DFT results

We ran r2SCAN ΔSCF on r2SCAN+rVV10 geometries on a surface Al atom (bonded to 4 O, and to O of the adsorbate; 1.1 Å below the adsorbate-free surface's top heavy atom) beside intact adsorbed acetic acid on bare non-crystalline Al2O3 (coverage 0.90 × 10¹⁴ cm⁻²) (remark: one small patch, and a learned potential made the glass; at best metastable, as a reacted form is lower) and found that its ΔBE(Al 2p3/2) vs. the substrate peak is 0.38 eV, its Al 2p3/2 BE shift from the substrate line (initial-state part only) is 0.24 eV and its Al 2p3/2 final-state shift vs. the substrate line is 0.14 eV.
When WF6 adsorption on the bare tetragonal-phase SrTiO3(001) slab, TiO2 termination (molecularly adsorbed at 0.83 per nm²) is calculated with r2SCAN+rVV10 (remark: the real surface's reconstruction is left out; at best metastable, as a reacted form is lower in r2SCAN+rVV10), the adsorbate charge state from Bader charge analysis (net charge, electron gain negative) is -0.42 e and the adsorption-induced vacuum level shift is 1.18 eV.